[PBEsol at r2SCAN's lattice] C in Fd-3m, N on C's site next to Sn on C's site, charge -1, Cs symmetry: average distance between the defect N atom and 2 neighboring C atoms = 1.349 Å